Computed values

formula & case & theory & remark & E$_{B}$(I 3d5/2) (E$_{F}$ = 0, calibrated to one experimental line) [eV] \\
\hline
bare (111)-oriented copper surface & I atom (bonded to 3 Cu of the surface; one of 3 alike) of reacted InI3 (split into In (on Cu) and 3 × I (on Cu)), coverage 1.14 per nm² & PBEsol ΔSCF on r2SCAN+rVV10 geometries & its lab check passed, but had no case like this; other products may be lower & 619.48 \\